Simulation summary

1. β-SiC, Re_{Si} defect, charge +1, 2 unpaired electrons: PBEsol (partly with r2SCAN force constants) + T-matrix (remark: not checked against measurements; the defect's scattering is probably a little low; a charged defect's resonance can depend on the cell's size; leaves out scattering by the defect's spin or reorientation) lowest resonant phonon-scattering frequency (sharp or broad, from the scattering phase shifts) 3.5 THz
2. diamond (C), Sc_{C} defect, charge +1: r2SCAN + T-matrix (remark: not checked against measurements; rough, as its electronic state depends on the k-points) lowest resonant phonon-scattering frequency (sharp or broad, from the scattering phase shifts) 3.9 THz
3. AlN, Ca_{Al} defect, charge -1: PBEsol (partly with r2SCAN force constants) + T-matrix (remark: not checked against measurements; the defect's scattering is probably a little low; a charged defect's resonance can depend on the cell's size) lowest resonant phonon-scattering frequency (sharp or broad, from the scattering phase shifts) 4.5 THz